Calculated properties

| Formula | Symmetry | System | Theory | Remark | Result | experiment |
|---|---|---|---|---|---|---|
| CSe2 | P42/mnm | - | HSE06+D3 | - | a 5.822 Å; c lattice constant 6.318 Å; mass density 2.636 g/cm³; average nearest-neighbor distance 1.686 Å; shortest Se nearest-neighbour distance 1.686 Å; longest Se–neighbour distance in the first coordination sphere 1.686 Å | - |
| YLuNi2In4 | Amm2 | - | hybrid DFT (HSE06) | doubtful | density of electronic states g(E) within roughly 0.2 eV on either side of the Fermi level 0.310 states/eV per atom | - |
| HgPbZn₈Se₆Te₄ | C2 | - | SOGGA | - | calculated band gap Eg 0.52 eV | - |
| Ti2Pt3Ni3 | Pmmm | - | PET-OMat-S (machine-learned potential) | - | G_Hill 101.7 GPa; Hill-averaged Young's modulus 262.8 GPa; Poisson's ratio (Voigt–Reuss–Hill average) 0.292; longitudinal acoustic velocity (polycrystalline average) 5.144 km s⁻¹; polycrystalline shear wave velocity 2.786 km s⁻¹; elastic-constant Debye temperature TD 388.0 K | - |
| Hf₂PdC (hafnium palladium carbide) | Cmcm | - | DFT (r2SCAN) | - | mass density 12.77 g/cm³; average nearest-neighbor distance 2.380 Å; a 3.212 Å; b-axis length 16.53 Å; c lattice constant 4.656 Å; ⟨dNN⟩ (C site, 6-fold coordination) 2.292 Å | - |
| HgInGa₄Te₈ (mercury indium gallium telluride) | P-42m | - | hybrid DFT (HSE06) | - | calculated band gap Eg 0.00 eV | - |
| Ga4C2SSe | I-4 | on the lattice of Al4C2SSe | M06-SX | - | calculated band gap Eg 2.29 eV | - |
| MnCu₅P (manganese copper phosphide) | P4/mmm | - | DFT-PBEsol | - | mean atomic volume 12.6 Å³/atom | - |
| Mn₂CrTiS₆ (manganese chromium titanium sulfide) | R3 | - | SevenNet-0 (machine-learned potential) | not the ground state | mean atomic volume 15.3 Å³/atom | - |
| Cr₃W₆Mo₂ intermetallic | C2/m | - | DFT (r2SCAN) | - | a 27.75 Å; b-axis length 4.355 Å; c lattice constant 2.695 Å; mass density 14.82 g/cm³; average nearest-neighbor distance 2.647 Å; lattice parameter β (conventional cell) 93.78 deg | - |
| AgIn3As2S2 | P-4m2 | - | BEEF-vdW | - | G_Hill 18.06 GPa; Hill-averaged Young's modulus 47.85 GPa; elastic constant C11 79.01 GPa; elastic constant C12 23.66 GPa; elastic constant C13 36.98 GPa; elastic constant C33 57.15 GPa | - |
| Pd₈Ge₂Bi | C2/m | - | SevenNet-0 (machine-learned potential) | without LO-TO splitting | highest-frequency Γ mode without LO–TO splitting 208 cm^-1 | - |
| AuIn intermetallic | Pnma | +2.4% uniaxial strain parallel to [100] | DFT (r2SCAN) | doubtful | elastic strain energy 1.885 meV/atom | - |
| Pd₂Si (palladium silicide) | Fm-3m | - | hybrid DFT (HSE06) | - | E_form -0.74 eV/atom | Pd2Si (P-62m): formation enthalpy = -240.2 kJ/mol |
| C₁₄H₁₂CoN₂O₁₀ | P-1 | - | SCAN | doubtful: the run may have ended in a false, metastable or unconverged electronic or spin state | magnetic moment 0.03 Bohr magnetons per atom | - |
| ordered Zr₀.₅Ti₀.₅S₂ | P2/m | +3% equibiaxial strain in (100) | rev-vdW-DF2 | - | elastic strain energy 17.89 meV/atom; mean in-plane stress σ∥ (positive = tensile) 4.410 GPa | - |
| Er2Zr2O7 | C2/m | - | DFT-PBEsol | - | E_form -3.41 eV/atom | - |
| Mn₅CoIn₆ intermetallic | Immm | - | DFT-PBEsol | - | frequency of the lowest Γ-point optical mode (negative values denote imaginary frequencies) 46.81 cm^-1 | - |
| HfZr₂SiC₄ | P3m1 | under an applied pressure of 2.5 GPa | DFT-PBEsol | - | mean atomic volume 14.3 Å³/atom | - |
| BaCa2Pb | Cmcm | - | AM05 | - | mean atomic volume 39.3 Å³/atom | - |
| ordered Hf₀.₅Zr₀.₅Si | P4/mmm | +1% uniaxial strain parallel to [100] | DFT (r2SCAN) | - | density of electronic states g(E) within roughly 0.2 eV on either side of the Fermi level 0.211 states/eV per atom; avg. Fermi velocity vF 4.205 10⁵ m/s; elastic strain energy 0.523 meV/atom; σ (uniaxial, tension positive) 0.858 GPa | - |
| Pd3InSn2 | P63/mmc | - | revTPSS | doubtful: it includes the strain energy of another functional's geometry | energy relative to the P6/mmm ordering with 60% unlike pairs 49.69 meV/atom | - |
| La₅Ag₄Sn intermetallic | P4/mmm | applied [110]–[001] shear of +2.25% | hybrid DFT (HSE06) | - | density of electronic states g(E) within roughly 0.2 eV on either side of the Fermi level 0.752 states/eV per atom | - |
| Cu₃Co₄Ni₅ intermetallic | Pmm2 | - | DFT-PBEsol | - | magnetic moment 0.77 Bohr magnetons per atom | - |